DFT results

r²SCAN+rVV10 predicts that a surface W atom (bonded to 10 W, and to Cl of the adsorbate; level with the adsorbate-free surface's top heavy atom; one of 10 alike) beside the adsorbed product of the step MoCl3* → MoCl2* + Cl* (earlier: MoCl5 dissociates at its bond to Cl, then the fragment gives Cl to the face) on adsorbate-free W(110) (0.88 nm⁻² coverage) (remark: one Cl had left the Mo atom beforehand, which the equation doesn't show; the product may have lower forms) has a smallest bonded W–W distance of 2.65 Å, a maximum W–W bond length of 3.19 Å and a surface–adsorbate W–Cl bond length of 2.60 Å.